Simulation summary

Within MS2, Sn<sub>3</sub>Si<sub>5</sub> (P-43m, cubic) is found to have a hole conductivity effective mass (directional harmonic mean) of 0.182 m_e.
A neutral Th interstitial in Th2SbN2 (I4/mmm) (under -2% of biaxial strain in the (001) plane, 25-atom cell) was studied in DFT (PBEsol), where its N(E) within ~0.4 eV of E<sub>F</sub> equals 0.245 states/eV per atom.
CrZrN2 (P4/mmm) was studied in DFT (PBEsol), where its ΔH<sub>f</sub> equals -1.18 eV per atom.
NbTaO<sub>5</sub> (Pmn2<sub>1</sub>, orthorhombic) was studied in r2SCAN meta-GGA (remark: doubtful: it includes the strain energy of another functional's geometry), where its ΔH<sub>f</sub> equals -2.92 eV per atom.
Within DFT (PBEsol), a neutral As vacancy (site 1 of 2) in Al4P3As (Pm) (32-atom cell) is found to have a max. atomic spin moment m<sub>s</sub> of 0.064 μ_B.
Within rSCAN, NbTaScLaO<sub>8</sub> (I-4, tetragonal) is found to have a cell volume per atom of 12.4 A^3/atom.
A neutral Ge antisite on the Si site (Ge<sub>Si</sub>) (site 3 of 3) in GeSi<sub>3</sub>C<sub>3</sub>Sn (P3m1, trigonal) (pure-element reservoirs, 32-atom supercell) was studied in SevenNet-0 (machine-learned potential), where its formation enthalpy equals 1.07 eV.
Within DFT (PBE), the (11-20) face of AgCo (P-6m2, hexagonal) (film thickness 6.7 Å) is found to have an electron work function of 4.03 eV.
Sb-site As (As<sub>Sb</sub>) in zinc-blende GaSb (F-43m, cubic) (1/16 substitution) was studied in PET-OMat-S (machine-learned potential), where its energy of substitution equals -0.26 eV.
Within DFT (PBE), the (11-20) face of CuPt-ordered GaAlAs<sub>2</sub> (film thickness 10.2 Å) is found to have a VBM depth below vacuum of 5.13 eV.
Within r2SCAN meta-GGA, Bi5Si3 (Pm-3m) is found to have a cell volume per atom of 27.8 A^3/atom.
Within PBE+D3(BJ), a two-dimensional crystal of CdI2-type HfS<sub>2</sub> (N = 3 layers) is found to have a VBM depth below vacuum of 6.30 eV.
A sheet of Sb2Se3 (Pnma) (2 layers) was studied in PBE+D4, where its cleaving energy equals 0.53 J/m^2.
LiNaO (F-43m, cubic) was studied in DFT (PBEsol), where its mass per unit volume equals 2.225 g cm⁻³, its mean NN distance equals 2.233 Å, its average bond length from Na to its 4 closest atoms equals 2.233 Å and its average bond length from Li to its 4 closest atoms equals 2.233 Å.
Within DFT-LDA, the (110) face of CsCl-type ScMg (film thickness 7.6 Å) is found to have an electron work function of 4.01 eV.
Within DFT-LDA, a neutral missing Ge atom (v<sub>Ge</sub>) in Ru<sub>4</sub>GeSi<sub>3</sub> (R3, rhombohedral) (32-site supercell) is found to have a mean outward displacement of first-shell atoms from the defect site of -0.065 Å and a max. displacement of host atoms of 0.133 Å.
B1 InN was studied in DFT (PBE), where its lattice constant a equals 4.700 Å.
A neutral missing As atom (v<sub>As</sub>) in CuNaAs (P6<sub>3</sub>/mmc, hexagonal) (24-site supercell) was studied in DFT (PBE) (remark: doubtful), where its N(E) within ~0.4 eV of E<sub>F</sub> equals 0.418 states/eV per atom.
Within DFT-LDA, the (11-20) face of hexagonal MoP (film thickness 4.8 Å) is found to have a mean NN distance of 2.388 Å, a distance between the top and bottom atomic planes of the slab of 3.647 Å and a minimum distance between any two atoms of 2.328 Å.
The (010) surface of Bi2Sb2Se3Te3 (C2/m) (6.3 Å film) was studied in DFT-LDA, where its VBM depth below vacuum equals 4.74 eV.
The (001) surface of BaS2 (Cmcm) (6.0 Å film) was studied in RPBE (remark: doubtful: it includes the strain energy of another functional's geometry), where its specific surface energy equals 0.21 J/m^2.
Ti<sub>3</sub>PbBa<sub>2</sub>O<sub>9</sub> (P3m1, trigonal) was studied in MACE-MPA-0 (machine-learned potential), where its ΔH<sub>f</sub> equals -2.98 eV per atom.
Within r2SCAN meta-GGA, W<sub>3</sub>NbSe<sub>8</sub> (Pmm2, orthorhombic) is found to have a N(E) within ~0.4 eV of E<sub>F</sub> of 0.265 states/eV per atom.
Within DFT (PBE), Co<sub>2</sub>MoTa<sub>3</sub> (Fmm2, orthorhombic) is found to have a N(E) within ~0.2 eV of E<sub>F</sub> of 0.901 states/eV per atom.